DFT results

FeSe, sheet, -0.8% biaxial strain in its plane by PBE (remark: doubtful) => average DOS within approximately ±0.2 eV of the Fermi level 0.700 states/eV per atom, elastic strain energy 1.236 meV/atom, mean normal membrane stress (tension positive) -0.646 N/m
TaRuIrCo (#47), +3.6% uniaxial strain parallel to [010] by TPSS => average DOS within approximately ±0.2 eV of the Fermi level 0.864 states/eV per atom, Fermi-surface average of v_F 3.770 10⁵ m/s
Na2NI (#187) by r2SCAN => average DOS within approximately ±0.2 eV of the Fermi level 0.329 states/eV per atom
4H-Ag, initialized in the P63/mmc phase by PBE+D3(BJ) => average DOS within approximately ±0.2 eV of the Fermi level 0.267 states/eV per atom
RuIrCo (#44) by r2SCAN => average DOS within approximately ±0.2 eV of the Fermi level 1.041 states/eV per atom, Fermi-surface average of v_F 4.101 10⁵ m/s, near-E_F spin polarization -21.62 %, highest spin moment of any atom 1.640 μB
MoTaAs3 (#12), +1% strain along [100], no Poisson relaxation by PW91 => average DOS within approximately ±0.2 eV of the Fermi level 0.444 states/eV per atom
TiVO4 (#119) by PBE => average DOS within approximately ±0.2 eV of the Fermi level 0.549 states/eV per atom, near-E_F spin polarization 95.44 %, highest spin moment of any atom 0.977 μB
Hf2NbN3 (#71) by WC => average DOS within approximately ±0.2 eV of the Fermi level 0.311 states/eV per atom
Pt4GeSi3 (#6), +2% strain along [100], no Poisson relaxation by PBEsol => average DOS within approximately ±0.2 eV of the Fermi level 0.242 states/eV per atom, elastic strain energy 4.790 meV/atom, uniaxial stress (tension positive) 4.987 GPa
GaSb (#129) by LDA => average DOS within approximately ±0.2 eV of the Fermi level 0.494 states/eV per atom, Fermi-surface average of v_F 8.563 10⁵ m/s
Hf2Ti3N5 (#71) by r2SCAN => average DOS within approximately ±0.2 eV of the Fermi level 0.350 states/eV per atom
TaNbC2 (#164) by revTPSS => average DOS within approximately ±0.2 eV of the Fermi level 0.465 states/eV per atom, Fermi-surface average of v_F 4.219 10⁵ m/s
Fe6CoPt (Amm2) by PBEsol => average DOS within approximately ±0.2 eV of the Fermi level 0.636 states/eV per atom, near-E_F spin polarization -43.53 %, highest spin moment of any atom 2.703 μB
NbSe2, sheet, -2.4% uniaxial strain in its plane, at right angles to a shortest lattice vector by rSCAN => average DOS within approximately ±0.2 eV of the Fermi level 0.841 states/eV per atom
hexagonal close-packed Lu by r2SCAN => average DOS within approximately ±0.2 eV of the Fermi level 1.652 states/eV per atom, Fermi-surface average of v_F 3.028 10⁵ m/s
Zr2Nb3C2N3 (#160), (11-20) in-plane biaxial strain of -2% by PBEsol => average DOS within approximately ±0.2 eV of the Fermi level 0.330 states/eV per atom, elastic strain energy 17.55 meV/atom, mean in-plane stress (negative in compression) -12.73 GPa